Computed values

(101)-oriented α-cristobalite SiO2 capped with 4.9 OCH3 per nm² of surface, reaction Mo(CO)6 → Mo(CO)5* + CO, A = 1.63 nm² per cell / r2SCAN+rVV10 / partial charge of the reacting O atom at the transition state from Bader analysis -1.43 e / partial charge of the reacting Mo atom at the transition state from Bader analysis 1.46 e / partial charge of the reacting C atom at the transition state from Bader analysis 1.15 e
TiN(100) (clean surface), reaction MoCl5 → MoCl4* + Cl* at a full inhibitor layer of ethanethiol (bound by EtSH → C2H5S* + ½ H2; 5.0 per nm²), less one molecule per cell,, A = 1.78 nm² per cell / r2SCAN+rVV10 (remark: not checked against measurements; from a constrained structure, not a true saddle) / ETS relative to the separated reactants -3.00 eV / activation energy Ea referenced to the adsorbed state 0.71 eV / ΔETS, inhibited minus uninhibited surface, each at its best site 2.63 eV
clean tungsten (110) surface, reaction C11H26NSi* + H2O → C11H27NOSi + H* at a full inhibitor layer of (dimethylamino)dimethyl(octyl)silane (bound by SiMe2(nOct)(NMe2) → SiC11H26N* + CH3*; 1.3 per nm²), A = 1.48 nm² per cell / RPBE//r2SCAN+rVV10 (remark: r2SCAN+rVV10 missed its lab check on layers' densities and losses; crowded by its periodic images; the adsorbed and transition states count from slightly different forms of the surface; the reference surface relaxed to a lower form) / activation energy Ea referenced to the adsorbed state 1.47 eV
amorphous HfO2 surface with an OH density of 6.7 nm⁻², reaction O-H* + ZnEt2 → O-ZnEt* + C2H6 (ZnEt2 = diethylzinc), A = 1.19 nm² per cell / r2SCAN+rVV10 (remark: one patch of a glass that a learned potential made) / partial charge of the reacting O atom at the transition state from Bader analysis -1.32 e / partial charge of the reacting H atom at the transition state from Bader analysis 0.46 e / partial charge of the reacting Zn atom at the transition state from Bader analysis 0.98 e / partial charge of the reacting C atom at the transition state from Bader analysis -0.38 e